Computed values

Task: estimate the harmonic transition-state theory on r2SCAN+rVV10//rev-vdW-DF2 result for the reaction Ir(cyclo[CH2CHCHCHCHCH])(MeCp)* → Ir(MeCp)* + cyclo[CH2CHCHCHCHCH]* on Ir(211) (remark: the same calculation in rev-vdW-DF2 missed its lab check on barriers; an earlier saddle may be higher).
Answer: base-10 logarithm of the per-site reverse rate constant in s⁻¹ at 300 °C and unit coverages 5.9

Q: What does harmonic transition-state theory on optB88-vdW//rev-vdW-DF2 give for the reaction SiI4* → SiI3* + I* on Si-terminated tetragonal MoSi2(112) (remark: the same calculation in rev-vdW-DF2 missed its lab check on barriers; the saddle is mainly another motion than the bond's breaking)?
A: The base-10 logarithm of the per-site reverse rate constant in s⁻¹ at 300 °C and unit coverages is 3.5 and the log₁₀ of the surface reaction probability per collision from the gas phase at 300 °C is 0.0.